Computed values

crystal & symmetry & case & theory & remark & result \\
\hline
Pd4ZnIn3 & P4/mmm & - & r2SCAN & - & K$_{0}$ 139 GPa \\
AgCuLaSi$_{2}$ & I$\bar{4}$m2 & - & r2SCAN & - & V/N 18.4 Å³/atom \\
F$_{3}$MoO & Cm & - & r2SCAN+U+rVV10 shifted to the HSE06 gap & - & index of refraction for b-polarized light (589 nm) 1.97; refractive index n at 28° from [100] (λ = 589 nm) 2.28; n (λ = 589 nm, E at 28° to c) 3.29 \\
Ca$_{2}$Pd & I4/mcm & - & r2SCAN & - & V$_{zz}$(Ca) -3.22 ×10²¹ V/m²; Ca quadrupolar asymmetry parameter η$_{Q}$ 0.54; Ca quadrupolar coupling magnitude 3.17 MHz; highest NQR transition frequency for Ca 0.659 MHz; V$_{zz}$(Pd) -9.00 ×10²¹ V/m²; Pd quadrupolar asymmetry parameter η$_{Q}$ 0.00 \\
C$_{9}$H$_{3}$BCl$_{4}$F$_{2}$N$_{2}$ & P$\bar{1}$ & - & r2SCAN+rVV10 & - & occupation n_2p per C atom 2.6; band center ε_2p − E$_{VBM}$ of occupied C states -5.55 eV; occupation n_1s per H atom 0.7; band center ε_1s − E$_{VBM}$ of occupied H states -6.99 eV; occupation n_2p per B atom 1.1; band center ε_2p − E$_{VBM}$ of occupied B states -7.14 eV \\
AlLaNi$_{2}$ & Pmmn & - & r2SCAN & - & Ni quadrupolar coupling magnitude 27.9 MHz; highest NQR transition frequency for Ni 14.1 MHz; V$_{zz}$(Al) 3.15 ×10²¹ V/m²; Al quadrupolar asymmetry parameter η$_{Q}$ 0.34; Al quadrupolar coupling magnitude 11.2 MHz; highest NQR transition frequency for Al 3.28 MHz \\
PdTiO4 & Cmmm & - & r2SCAN & - & calculated band-gap energy 0.00 eV \\
AlLaPd$_{4}$Sc$_{2}$ & R$\bar{3}$m & - & r2SCAN & - & color coordinate L* 76; redness (a*) 4; b* coordinate in CIELAB colour space 10; C* value in CIELAB color space 11 \\
Au$_{3}$Ba$_{2}$InSb$_{4}$ & P$\bar{4}$m2 & 121Sb Mössbauer spectrum & r2SCAN+rVV10 & - & mean isomer shift δ with respect to InSb -0.68 mm/s \\
NbPt9Ga2 & P4/mmm & - & r2SCAN & metallic, and in good metals electrons carry most of the heat & B/G ratio 2.87; longitudinal speed of sound 4.43 km s⁻¹; transverse elastic wave velocity v$_{t}$ 2.16 km s⁻¹; v$_{m}$ 2.43 km s⁻¹; θ$_{D}$ 292 K; minimal lattice thermal conductivity (k$_{min}$) 0.79 W m⁻¹ K⁻¹ \\
Co$_{2}$GaW & P4/mmm & - & r2SCAN & - & V$_{zz}$(Ga) -1.43 ×10²¹ V/m²; Ga quadrupolar asymmetry parameter η$_{Q}$ 0.00; Ga quadrupolar coupling magnitude 5.93 MHz; highest NQR transition frequency for Ga 2.97 MHz \\
As$_{2}$O$_{8}$PuRb & P$\bar{1}$ & - & r2SCAN shifted to the HSE06 gap & - & refractive index n at 31° from [100] (λ = 589 nm) 1.85; refractive index at 589 nm in a direction 22° from the b axis 1.89; n (λ = 589 nm, E at 45° to c) 1.92 \\
NaSn(C$_{2}$O$_{4}$)F·H$_{2}$O & P$\bar{1}$ & - & r2SCAN+rVV10 & - & m$_{h}$* (15° from a) 1.2 m₀; hole effective mass at 23° from [110] 3.2 m₀; m$_{h}$ at 8° to the (001) plane normal 9.3 m₀ \\
Ba$_{3}$PSb & P2$_{1}$/c & - & r2SCAN+rVV10 & - & slope of E$_{g}$ versus pressure -73.4 meV/GPa; calculated band gap volume deformation potential 1.89 eV; calculated derivative of the smallest direct gap with respect to ln V 1.89 eV; hydrostatic bulk modulus 25.7 GPa \\
AlPd$_{2}$Pr & Pnma & - & r2SCAN & - & density of states at the Fermi level 0.48 per eV per atom \\
LiNb5O8 & P21/c & - & r2SCAN & - & V$_{zz}$(Li) 0.23 ×10²¹ V/m²; Li quadrupolar asymmetry parameter η$_{Q}$ 0.28; Li quadrupolar coupling magnitude 0.224 MHz; highest NQR transition frequency for Li 0.113 MHz \\
C$_{22}$H$_{16}$N$_{6}$O$_{10}$Zn & P$\bar{1}$ & - & r2SCAN+rVV10 shifted to the HSE06 gap & - & lowest photon energy with direct absorption coefficient α$_{dir}$ ≥ 1 μm⁻¹ 3.62 eV; calculated blueshift of the absorption onset from the bandgap 0.40 eV; lowest photon energy with direct absorption coefficient α$_{dir}$ ≥ 10 μm⁻¹ 4.32 eV; 589 nm absorption coefficient due to k-conserving transitions 0.00 per μm; theoretical maximum power conversion efficiency of a 0.5 μm thick solar cell from direct absorption 1.0 % \\
MgPd4Ga2 & Cc & - & r2SCAN & - & nearest-neighbour Pd–Ga distance 2.47 Å; nearest-neighbour Mg–Pd distance 2.63 Å \\
Rh$_{2}$Sc$_{2}$Zn$_{15}$ & R$\bar{3}$m & - & r2SCAN & - & density of states at the Fermi level 0.25 per eV per atom \\
Au$_{8}$Sn$_{3}$Sr$_{3}$ & Pnnm & - & r2SCAN & - & elastic stiffness C44 24.3 GPa; elastic stiffness C55 24.0 GPa; elastic stiffness C66 21.4 GPa \\
As$_{2}$La$_{4}$SeSi & P2/m & - & r2SCAN+rVV10 & - & V$_{zz}$(Si) 0.71 ×10²¹ V/m²; Si quadrupolar asymmetry parameter η$_{Q}$ 0.86; V$_{zz}$(Se) -2.04 ×10²¹ V/m²; Se quadrupolar asymmetry parameter η$_{Q}$ 0.35 \\
Al(HPO$_{4}$)(H$_{2}$PO$_{4}$)·4H$_{2}$O & P2$_{1}$ & - & r2SCAN+rVV10 & - & occupation n_2p per O atom 5.0; band center ε_2p − E$_{VBM}$ of occupied O states -3.11 eV \\
IrLa$_{8}$Pt$_{2}$ & C2/m & - & r2SCAN & - & formation enthalpy -0.66 eV atom⁻¹ \\
ordered BeTe$_{0.5}$Se$_{0.5}$ & I$\bar{4}$2d & - & HSE06 & - & calculated band-gap energy 2.95 eV \\